First-principles data

* amorphous Si2N2O with NH2, OH and NH surface densities of 1.7, 3.4 and 3.4 nm⁻², respectively, etch step (*N)(*O)2SiF + HF(g) + HF(g) → (*N)(*O)SiF2 + *OH + HF(g) (HF breaking the Si-O back bond, with a second HF as the proton's relay), bond cleavage at the Si initially bound to F (1.59 Å), O (1.62 Å), O (1.62 Å) and N (1.70 Å), the broken bond being 1.62 Å long, 1.18 nm² cell: transition-state theory on HSE06-D3(BJ)//r2SCAN+rVV10 (remark: r2SCAN+rVV10 missed its lab check on barriers; its edge-sharing tetrahedra may be unusually reactive; one patch of a glass that a learned potential made; one site of one small amorphous model; the surface is metastable, as it has a lower form) log10 of the rate constant in s⁻¹ for reaction from the adsorbed state at 25 °C -9.3, log10 of the rate constant in s⁻¹ for reaction from the adsorbed state at 250 °C -0.2, log10 of the rate constant in s⁻¹ for reaction from the adsorbed state at 600 °C 4.7
* α-cristobalite SiO2(101), θ(F) = 4.9 nm⁻², etch step (*O)SiF3 + Cl(g) → *O• + SiClF3(g) (Cl• breaking the last Si-O back bond, from the Si side; once the site has reacted with 2 HF), 1.63 nm² slab cell: transition-state theory on rev-vdW-DF2//r2SCAN+rVV10 (remark: r2SCAN+rVV10 missed its lab check on barriers; semilocal DFT tends to lower or remove radicals' barriers; the products lie above the transition state) log10 of the rate constant (s⁻¹) from the adsorbed state at 25 °C -7.8, log10 of the rate constant (s⁻¹) from the adsorbed state at 250 °C 1.1, log10 of the rate constant (s⁻¹) from the adsorbed state at 600 °C 5.8
* five-coordinate site of GaF3(01-12), ligand transfer F* + HCOOH → HCOO* + HF, which hands HCOO to a top Ga atom (originally bonded to 5 F), 2.01 nm² slab cell: transition-state theory on rev-vdW-DF2//r2SCAN+rVV10 (remark: r2SCAN+rVV10 missed its lab check on barriers; a lower path may exist) log10 of the rate constant (s⁻¹) from the adsorbed state at 150 °C -1.5, log10 of the rate constant (s⁻¹) from the adsorbed state at 250 °C 1.2, log10 of the rate constant (s⁻¹) from the adsorbed state at 350 °C 2.9
* HfF4 (-111), ligand transfer F* + AlCl(CH3)2 → Cl* + AlF(CH3)2, which hands Cl to a top Hf atom (originally bonded to 6 F), 1.78 nm² slab cell: transition-state theory on ωB97M-V//r2SCAN+rVV10 (remark: r2SCAN+rVV10 missed its lab check on barriers; a higher saddle may lie on the way; a lower path may exist; the products lie above the transition state) log10 of the rate constant (s⁻¹) from the adsorbed state at 150 °C 10.8, log10 of the rate constant (s⁻¹) from the adsorbed state at 250 °C 11.1, log10 of the rate constant (s⁻¹) from the adsorbed state at 350 °C 11.3
* (OH + H)/AlN(10-10) at a coverage of one OH on each surface Al and one H on each surface N, reaction O-H* + TiCl4 → O-TiCl3* + HCl (first ligand exchange), A_cell = 0.93 nm²: transition-state theory on HSE06-D3(BJ)//r2SCAN+rVV10 (remark: r2SCAN+rVV10 missed its lab check on barriers; a higher saddle may lie on the way; other bonds change too) log10 of the rate constant (s⁻¹) for reaction from the adsorbed state at 100 °C 0.2, log10 of the rate constant (s⁻¹) for reaction from the adsorbed state at 200 °C 2.8, log10 of the rate constant (s⁻¹) for reaction from the adsorbed state at 300 °C 4.5, log10 of the rate constant (s⁻¹) for reaction from the adsorbed state at 400 °C 5.7
* otherwise H-terminated Ge(110), reaction F* + H* → HF(g) (recombinative desorption) at two bonded surface atoms (Ge-F and Sn-H), in-plane supercell area 1.36 nm²: transition-state theory on HSE06-D3(BJ)//r2SCAN+rVV10 (remark: r2SCAN+rVV10 missed its lab check on barriers) decadic logarithm of the kinetic constant for passing over the barrier, k in s⁻¹, at 300 °C -4.4, decadic logarithm of the kinetic constant for passing over the barrier, k in s⁻¹, at 400 °C -1.8, decadic logarithm of the kinetic constant for passing over the barrier, k in s⁻¹, at 500 °C 0.1
* hydroxylated α-Al2O3(0001), with 15.3 bridging OH per nm², reaction O-AlMe(OiPr)* + N2O → O-Al(OMe)(OiPr)* + N2 (oxidant's insertion; following O-H* + AlMe2(OiPr) → O-AlMe(OiPr)* + CH4; the grafted Al is bonded to one O and one OH of the surface), 1.37 nm² cell: transition-state theory on r2SCAN+rVV10 (remark: not checked against measurements) log10 of the rate constant (s⁻¹) for reaction from the adsorbed state at 300 °C -0.6, log10 of the rate constant (s⁻¹) for reaction from the adsorbed state at 400 °C 1.2
* β-Si3N4(0001) with 6.0 NH2 and 6.0 NH per nm², etch step (*N)2(*NH)SiF + HF(g) + H2O(g) → (*N)2SiF2···*NH2 + H2O(g) (HF adding across the Si-N back bond (to *NH), with H2O as the proton's relay; biaxially strained by -4%), 1.38 nm² cell: transition-state theory on rev-vdW-DF2//r2SCAN+rVV10 (remark: r2SCAN+rVV10 missed its lab check on barriers; other bonds change too; the products lie above the transition state) log10 of the rate constant in s⁻¹ for reaction from the adsorbed state at 25 °C -12.6, log10 of the rate constant in s⁻¹ for reaction from the adsorbed state at 250 °C -1.9, log10 of the rate constant in s⁻¹ for reaction from the adsorbed state at 600 °C 3.7
* β-ZrF4(100) plus one ZrF4 formula unit, ligand transfer F* + AlCl3 → Cl* + AlFCl2, which hands Cl to the added Zr atom (originally bonded to 6 F), 1.54 nm² slab cell: transition-state theory on ωB97M-V//r2SCAN+rVV10 (remark: r2SCAN+rVV10 missed its lab check on barriers; a lower path may exist; the products lie above the transition state) log10 of the rate constant (s⁻¹) from the adsorbed state at 150 °C 1.4, log10 of the rate constant (s⁻¹) from the adsorbed state at 250 °C 3.3, log10 of the rate constant (s⁻¹) from the adsorbed state at 350 °C 4.6
* clean copper (111) surface, reaction Pt(MeCp)Me3 → Pt(MeCp)Me2* + Me* (dissociative adsorption), in-plane supercell area 0.88 nm²: transition-state theory on rev-vdW-DF2//r2SCAN+rVV10 (remark: r2SCAN+rVV10 missed its lab check on barriers; a higher saddle may lie on the way; crowded by its periodic images) log10 of the rate constant in s⁻¹ from the adsorbed state at 100 °C 11.6, log10 of the rate constant in s⁻¹ from the adsorbed state at 200 °C 11.9, log10 of the rate constant in s⁻¹ from the adsorbed state at 300 °C 12.1
* otherwise unpassivated InAs(110) surface, reaction Al(CH3)2* → AlCH3* + CH3* (decomposition of an adsorbed fragment; the group's CH3 moves to a surface In atom that is bonded to its site, and its Al atom bonds to a surface As atom that is two bonds from its site) at two bonded surface atoms (In-CH3 and As-Al(CH3)2), in-plane supercell area 1.57 nm²: transition-state theory on ωB97M-V//r2SCAN+rVV10 (remark: r2SCAN+rVV10 missed its lab check on barriers; the surface rearranged as it relaxed; this method's largest rise lies between other states) log10 k (s⁻¹) for barrier crossing from the initial state of the path, 400 °C 6.1, log10 k (s⁻¹) for barrier crossing from the initial state of the path, 550 °C 7.3, log10 k (s⁻¹) for barrier crossing from the initial state of the path, 700 °C 8.1
* Ge(001)-(2×1):H surface, apart from the reacting sites, reaction SiCl3* + H* → SiCl2* + HCl(g) (elimination from an adsorbed fragment; the group's Cl leaves with the other site's H, and its Si atom bonds to that site) at neighbouring atoms of two dimers in one row (Ge-SiCl3 and Ge-H), in-plane supercell area 2.56 nm²: transition-state theory on RPBE//r2SCAN+rVV10 (remark: not checked against measurements) decadic logarithm of the kinetic constant for passing over the barrier, k in s⁻¹, at 300 °C -6.8, decadic logarithm of the kinetic constant for passing over the barrier, k in s⁻¹, at 400 °C -3.7, decadic logarithm of the kinetic constant for passing over the barrier, k in s⁻¹, at 500 °C -1.4